Simulation summary

## orthorhombic In2IrBa (Cmcm)
r2SCAN results
iridium electric field gradient (Vzz): 21.0 ×10²¹ V/m²
electric field gradient asymmetry η at the iridium nucleus: 0.22

## monoclinic Au2IrCoLa6 (P2_1/c)
r2SCAN results
iridium electric field gradient (Vzz): -11.6 ×10²¹ V/m²
electric field gradient asymmetry η at the iridium nucleus: 0.66

## double perovskite IrGdSr2O6
r2SCAN results
iridium electric field gradient (Vzz): 8.38 ×10²¹ V/m²
electric field gradient asymmetry η at the iridium nucleus: 0.99
abs(CQ) for Ir: 165 MHz
maximum iridium nuclear quadrupole resonance (NQR) frequency: 95.1 MHz

## tetragonal Zn9Au4La (I4/mcm)
r2SCAN results
gold electric field gradient (Vzz): -8.00 ×10²¹ V/m²
electric field gradient asymmetry η at the gold nucleus: 0.98
abs(CQ) for Au: 106 MHz
maximum gold nuclear quadrupole resonance (NQR) frequency: 60.9 MHz

## orthorhombic IrNi5Ge2 (Pbam)
r2SCAN results
iridium electric field gradient (Vzz): -24.5 ×10²¹ V/m²
electric field gradient asymmetry η at the iridium nucleus: 0.31
abs(CQ) for Ir: 483 MHz
maximum iridium nuclear quadrupole resonance (NQR) frequency: 245 MHz

## orthorhombic Ga9Pt2Yb3 (Immm)
r2SCAN results
platinum electric field gradient (Vzz): -8.47 ×10²¹ V/m²
electric field gradient asymmetry η at the platinum nucleus: 0.61

## CoIrCl6 (P1)
r2SCAN+U+rVV10 results
iridium electric field gradient (Vzz): 4.66 ×10²¹ V/m²
electric field gradient asymmetry η at the iridium nucleus: 0.68

## trigonal UHgKBr6 (P-31c)
r2SCAN+U results
mercury electric field gradient (Vzz): 0.81 ×10²¹ V/m²
electric field gradient asymmetry η at the mercury nucleus: 0.07

## tetragonal GaPt5Si (P4/mmm)
r2SCAN results
silicon electric field gradient (Vzz): 0.44 ×10²¹ V/m²

## orthorhombic AuTiSi (Pnma)
r2SCAN results
gold electric field gradient (Vzz): -8.90 ×10²¹ V/m²
electric field gradient asymmetry η at the gold nucleus: 0.87

## orthorhombic PtNi3Y4 (Pmm2)
r2SCAN results
platinum electric field gradient (Vzz): 17.6 ×10²¹ V/m²
electric field gradient asymmetry η at the platinum nucleus: 0.21

## CoIr (C2/m)
r2SCAN results
iridium electric field gradient (Vzz): -1.19 ×10²¹ V/m²
electric field gradient asymmetry η at the iridium nucleus: 0.23

## tetragonal AuAgPd (I4mm)
r2SCAN results
gold electric field gradient (Vzz): 2.17 ×10²¹ V/m²
electric field gradient asymmetry η at the gold nucleus: 0.00
abs(CQ) for Au: 28.7 MHz
maximum gold nuclear quadrupole resonance (NQR) frequency: 14.3 MHz

## tetragonal ZnPtRhTi (I-4m2)
r2SCAN results
platinum electric field gradient (Vzz): 11.1 ×10²¹ V/m²
electric field gradient asymmetry η at the platinum nucleus: 0.00

## triclinic HgBaP2O7 (P-1)
r2SCAN results
mercury electric field gradient (Vzz): 28.9 ×10²¹ V/m²
electric field gradient asymmetry η at the mercury nucleus: 0.74

## orthorhombic PtMgGe (Pnma)
r2SCAN results
platinum electric field gradient (Vzz): 19.7 ×10²¹ V/m²
electric field gradient asymmetry η at the platinum nucleus: 0.35